With PBEsol on HSE06 geometries, we obtain for a copper atom occupying a gallium lattice site (Cu_Ga) in hexagonal GaN (charge -1, spin 1/2, about Cs symmetry, nucleus: Ga with 4 N at 1.92 to 1.96 Å, 3.17 Å from the atom with the most spin, mean of 3 alike) (remark: not a gapped ground state in this method; the isotropic part lacks core polarization) an isotropic hyperfine parameter a(⁶⁹Ga) of 13.0 MHz and a b(⁶⁹Ga) (axial hf term, A∥ = a + 2b) of 3.14 MHz.